Computed values

According to harmonic transition-state theory on optB88-vdW//rev-vdW-DF2, the loss of one H atom from adsorbed CH3C(CH2)CH2 to the Al/Rh-terminated RhAl(110) surface, leaving CH3C(CH)CH2* and H* (remark: the same calculation in rev-vdW-DF2 missed its lab check on barriers) has a log10 of the forward rate constant in s⁻¹ (200 °C) of 4.5, a log10 of the forward rate constant in s⁻¹ (300 °C) of 6.0, a log10 of the forward rate constant in s⁻¹ (400 °C) of 7.1 and a log10 of the backward rate constant in s⁻¹ (300 °C, per site at unit coverages) of 8.3.
According to harmonic transition-state theory on RPBE//rev-vdW-DF2, the surface reaction CH2OH* → HCHO* + H* on the Si-terminated IrSi(011) surface (axes b < a < c) has a log10 of the forward rate constant in s⁻¹ (200 °C) of 8.7, a log10 of the forward rate constant in s⁻¹ (300 °C) of 9.3, a log10 of the forward rate constant in s⁻¹ (400 °C) of 9.8 and a log10 of the backward rate constant in s⁻¹ (300 °C, per site at unit coverages) of 2.9.
According to harmonic transition-state theory on optB88-vdW//rev-vdW-DF2, the reaction CH* → C* + H* on Si-terminated HfSi(210) (axes b < c < a) (remark: the same calculation in rev-vdW-DF2 missed its lab check on barriers) has a log10 of the forward rate constant in s⁻¹ (200 °C) of -4.2, a log10 of the forward rate constant in s⁻¹ (300 °C) of -1.2 and a log10 of the forward rate constant in s⁻¹ (400 °C) of 0.9.
At the harmonic transition-state theory on RPBE//rev-vdW-DF2 level, N transfer from adsorbed HCN to the Si/Ti-terminated C54-TiSi2(131) surface (unit cell with a < b < c) to give CH* and N* (remark: the surface itself rearranges) shows a log10 of the forward rate constant in s⁻¹ (200 °C) of 6.2, a log10 of the forward rate constant in s⁻¹ (300 °C) of 7.4 and a log10 of the forward rate constant in s⁻¹ (400 °C) of 8.2.
According to harmonic transition-state theory on rev-vdW-DF2, the decomposition of surface-bound Al(CH3)F2 to surface-bound AlF2 and CH3 on aluminum-terminated Al3Ti(110) (remark: this method missed its lab check on barriers) has a log10 of the forward rate constant in s⁻¹ (200 °C) of 7.1, a log10 of the forward rate constant in s⁻¹ (300 °C) of 8.1, a log10 of the forward rate constant in s⁻¹ (400 °C) of 8.7, a log10 of the backward rate constant in s⁻¹ (300 °C, per site at unit coverages) of 12.3 and a log10 of the reaction probability per collision from the gas (300 °C) of 0.0.
According to harmonic transition-state theory on optB88-vdW//rev-vdW-DF2, the splitting of surface-bound Mo(NH) into surface-bound MoN and one hydrogen adatom on the (001) face of beta-Mo2N terminated by molybdenum and nitrogen (remark: the same calculation in rev-vdW-DF2 missed its lab check on barriers; the program warned about an electronic state) has a log10 of the forward rate constant in s⁻¹ (200 °C) of 4.2, a log10 of the forward rate constant in s⁻¹ (300 °C) of 5.7 and a log10 of the forward rate constant in s⁻¹ (400 °C) of 6.8.
According to harmonic transition-state theory on optB88-vdW//rev-vdW-DF2, COH(ads) → OH(ads) + C(ads) on Si-terminated Mo3Si(110) (remark: the same calculation in rev-vdW-DF2 missed its lab check on barriers) has a log10 of the forward rate constant in s⁻¹ (200 °C) of 4.5, a log10 of the forward rate constant in s⁻¹ (300 °C) of 5.9, a log10 of the forward rate constant in s⁻¹ (400 °C) of 6.8 and a log10 of the backward rate constant in s⁻¹ (300 °C, per site at unit coverages) of 1.1.
According to harmonic transition-state theory on rev-vdW-DF2, the reaction SiH3SiH2* → SiH3* + SiH2* on Mo/Si-terminated tetragonal MoSi2(110) (remark: this method missed its lab check on barriers; an adsorbate has partly split) has a log10 of the forward rate constant in s⁻¹ (200 °C) of 7.4, a log10 of the forward rate constant in s⁻¹ (300 °C) of 8.4 and a log10 of the forward rate constant in s⁻¹ (400 °C) of 9.0.
At the harmonic transition-state theory on optB88-vdW//rev-vdW-DF2 level, the reaction N2* → 2 N* on Rh(111) precovered with 7.0 Cl per nm² (1.01 nm² cell) (remark: the same calculation in rev-vdW-DF2 missed its lab check on clean surfaces' barriers; the layer rearranges into a higher form than its reference, and a lower one may exist) shows a log10 of the forward rate constant in s⁻¹ (200 °C) of -26.0, a log10 of the forward rate constant in s⁻¹ (300 °C) of -19.9, a log10 of the forward rate constant in s⁻¹ (400 °C) of -15.6, a log10 of the backward rate constant in s⁻¹ (300 °C, per site at unit coverages) of -4.8 and a log10 of the reaction probability per collision from the gas (300 °C, if the layer doesn't block it) of -31.8.
At the harmonic transition-state theory on rev-vdW-DF2 level, the transfer of an N,N'-diisopropylacetamidinato ligand from Al(iPr-amd)(C2H5)2* to the Al/Ni-terminated NiAl(110) surface, leaving Al(C2H5)2* (iPr-amd: N,N'-diisopropylacetamidinate) (remark: this method missed its lab check on barriers; a much lower path may exist; DFT didn't follow the whole path) shows a log10 of the forward rate constant in s⁻¹ (200 °C) of -1.7, a log10 of the forward rate constant in s⁻¹ (300 °C) of 0.3, a log10 of the forward rate constant in s⁻¹ (400 °C) of 1.7, a log10 of the backward rate constant in s⁻¹ (300 °C, per site at unit coverages) of -2.0 and a log10 of the reaction probability per collision from the gas (300 °C) of -10.6.
At the harmonic transition-state theory on r2SCAN+rVV10//rev-vdW-DF2 level, the splitting of surface-bound SiIN(C(CH3)(NCH3))(CH3) into surface-bound SiN(C(CH3)(NCH3))(CH3) and one iodine adatom on the CsCl-type RuSi(110) face terminated by both ruthenium and silicon (remark: the same calculation in rev-vdW-DF2 missed its lab check on barriers; the surface itself rearranges) shows a log10 of the forward rate constant in s⁻¹ (200 °C) of 8.1, a log10 of the forward rate constant in s⁻¹ (300 °C) of 8.9, a log10 of the forward rate constant in s⁻¹ (400 °C) of 9.4 and a log10 of the backward rate constant in s⁻¹ (300 °C, per site at unit coverages) of 9.7.
According to harmonic transition-state theory on RPBE//rev-vdW-DF2, the loss of one H atom from adsorbed Ti(NH)I to the N/Ti-terminated TiN(100) surface, leaving TiNI* and H* (remark: the barrier may be too low, as DFT didn't follow the whole path) has a log10 of the forward rate constant in s⁻¹ (200 °C) of 3.1, a log10 of the forward rate constant in s⁻¹ (300 °C) of 4.8, a log10 of the forward rate constant in s⁻¹ (400 °C) of 5.9 and a log10 of the backward rate constant in s⁻¹ (300 °C, per site at unit coverages) of 11.4.
At the harmonic transition-state theory on optB88-vdW//rev-vdW-DF2 level, the loss of one H atom from adsorbed N(CH3)2 to the Al/Ir-terminated IrAl(110) surface, leaving CH3NCH2* and H* (remark: the same calculation in rev-vdW-DF2 missed its lab check on barriers) shows a log10 of the forward rate constant in s⁻¹ (200 °C) of 8.5, a log10 of the forward rate constant in s⁻¹ (300 °C) of 9.2, a log10 of the forward rate constant in s⁻¹ (400 °C) of 9.8 and a log10 of the backward rate constant in s⁻¹ (300 °C, per site at unit coverages) of 4.1.
According to harmonic transition-state theory on r2SCAN+rVV10//rev-vdW-DF2, the elementary step Al(CH3)3Cl* + * → Al(CH3)3* + Cl* on Ru(0001) (remark: the same calculation in rev-vdW-DF2 missed its lab check on barriers; a bond is so stretched that an adsorbate may be little more than its pieces; the barrier may be far too high, as the path may not begin at the reactant's lowest pose; further bonds break past the saddle) has a log10 of the forward rate constant in s⁻¹ (200 °C) of -3.9, a log10 of the forward rate constant in s⁻¹ (300 °C) of -0.7 and a log10 of the forward rate constant in s⁻¹ (400 °C) of 1.6.
At the harmonic transition-state theory on RPBE//rev-vdW-DF2 level, the reaction Al(iPr-amd)(CH3)* → Al(iPr-amd)* + CH3* on Cu(111) (iPr-amd: N,N'-diisopropylacetamidinate) shows a log10 of the forward rate constant in s⁻¹ (200 °C) of 7.1, a log10 of the forward rate constant in s⁻¹ (300 °C) of 8.1, a log10 of the forward rate constant in s⁻¹ (400 °C) of 8.9 and a log10 of the backward rate constant in s⁻¹ (300 °C, per site at unit coverages) of 10.9.
At the harmonic transition-state theory on RPBE//rev-vdW-DF2 level, the reaction Ta((CH3)3CN)(N(CH3)2)3* → Ta((CH3)3CN)(N(CH3)2)2* + N(CH3)2* on Si-terminated TaSi2(10-12) (remark: the reactant is unbound in this method, so this means little) shows a log10 of the forward rate constant in s⁻¹ (200 °C) of 5.1, a log10 of the forward rate constant in s⁻¹ (300 °C) of 6.5 and a log10 of the forward rate constant in s⁻¹ (400 °C) of 7.4.